First-principles data

CdIn<sub>2</sub>Se<sub>4</sub> (I-42m), (101)-oriented surface, 5.2 Å thin film
functional: PBE
electron affinity χ: 4.6 eV

BiSb (R3m), (11-20)-oriented surface, 6.7 Å thin film
functional: PBEsol
electron affinity χ: 4.4 eV

Janus SnSSe (P3m1), atomically thin sheet, 2L
functional: r2SCAN+D3(BJ)
remark: doubtful
electron affinity χ: 5.1 eV

ZnGeN2 (R3m), (11-20) surface, 6.4 Å film
functional: PBE+D3
electron affinity χ: 4.7 eV

PtPBr (P3m1), atomically thin sheet, 2L
functional: LDA
remark: doubtful
electron affinity χ: 4.8 eV

rutile-type SiO<sub>2</sub>, (100)-oriented surface, 6.3 Å thin film
functional: AM05
electron affinity χ: 4.2 eV
experimental value: SiO2 (amorphous): electron affinity 0.9 eV (300 K, approximate)

SnSi<sub>3</sub> (P3m1), (11-20)-oriented surface, 12.2 Å slab, dangling bonds saturated with H
functional: LDA
electron affinity χ: 3.8 eV

Ge3Si (P3m1), (11-20) surface, 8.0 Å film, hydrogen-capped
functional: HSE06
electron affinity χ: 3.1 eV

WMo2S6 (Cm), sheet, 1 layer
functional: PBE
electron affinity χ: 3.9 eV

Hf<sub>2</sub>ZrSe<sub>6</sub> (P-31m), atomically thin sheet, layer number N = 1
functional: HSE06@PBE
electron affinity χ: 4.7 eV

wurtzite ZnO (P63mc), (10-10) surface, 11.2 Å film
functional: PBE+D3(BJ)+U
electron affinity χ: 4.7 eV
experimental value: electron affinity 4.6 eV (single crystal, (10-10) face, sputtered and annealed, extrapolated to time zero after annealing, ARUPS)

GeSe, atomically thin sheet
functional: vdW-DF-cx
electron affinity χ: 3.5 eV

SnBiSbTe<sub>4</sub> (R3m), atomically thin sheet, layer number N = 1
functional: WC
electron affinity χ: 4.4 eV

GaAlAs<sub>2</sub> (Cm), (010)-oriented surface, 6.0 Å thin film
functional: HSE06@PBE
electron affinity χ: 4.2 eV

MgPbO<sub>2</sub> (P4/nmm), (100)-oriented surface, 8.0 Å thin film
functional: PBE+D3(BJ)
electron affinity χ: 3.0 eV

wurtzite AlN, (10-10)-oriented surface, 16.2 Å thin film
functional: rSCAN
electron affinity χ: 2.7 eV
experimental value: AlN (P63mc): electron affinity 1.9 eV